{"compound": "indium titanate", "space_group": "Cmcm", "system": "neutral O_{i} defect, 48-atom cell", "method": "HSE06 hybrid DFT", "largest host-atom relaxation distance [angstrom]": 0.730}
{"compound": "NbV2", "space_group": "Fd-3m", "system": "neutral H_{i} defect, 24-atom cell", "method": "r2SCAN meta-GGA", "largest host-atom relaxation distance [angstrom]": 0.060}
{"compound": "MgNiO3", "space_group": "R-3", "system": "neutral O interstitial, 40-atom cell", "method": "r2SCAN meta-GGA", "largest host-atom relaxation distance [angstrom]": 0.755}
{"compound": "LaZnAl", "space_group": "C2/m", "system": "neutral C_{i} defect, 24-atom cell", "method": "r2SCAN meta-GGA", "largest host-atom relaxation distance [angstrom]": 0.155}
{"compound": "CaZnO2", "space_group": "Pnma", "system": "neutral v_{O} defect (5-fold site), 32-atom cell", "method": "r2SCAN meta-GGA", "largest host-atom relaxation distance [angstrom]": 0.258}
{"compound": "Ge2C", "space_group": "P21", "system": "neutral v_{C} defect (site 2 of 2), 24-atom cell", "method": "r2SCAN meta-GGA", "largest host-atom relaxation distance [angstrom]": 1.583}
{"compound": "CaIrO3-type sodium nickel trifluoride", "system": "neutral v_{F} defect (site 2 of 2), 30-atom cell", "method": "r2SCAN meta-GGA", "remark": "not the ground state", "largest host-atom relaxation distance [angstrom]": 0.127}
{"compound": "In7Te", "space_group": "Fm-3m", "system": "neutral In_{i} defect, 32-atom cell", "method": "r2SCAN meta-GGA", "largest host-atom relaxation distance [angstrom]": 0.886}
{"compound": "RbPbSbCl6", "space_group": "P312", "system": "neutral O interstitial, 27-atom cell", "method": "r2SCAN meta-GGA", "largest host-atom relaxation distance [angstrom]": 1.232}
{"compound": "SnSi2N4", "space_group": "Cc", "system": "neutral Li interstitial, 28-atom cell", "method": "r2SCAN meta-GGA", "largest host-atom relaxation distance [angstrom]": 1.103}
{"compound": "Ge7S2Se3Te2", "space_group": "Cm", "system": "neutral F interstitial, 42-atom cell", "method": "r2SCAN meta-GGA", "largest host-atom relaxation distance [angstrom]": 0.875}
{"compound": "RbFeS2O8", "space_group": "P-3", "system": "neutral S_{i} defect, 36-atom cell", "method": "HSE06 hybrid DFT", "remark": "not the ground state", "largest host-atom relaxation distance [angstrom]": 1.306}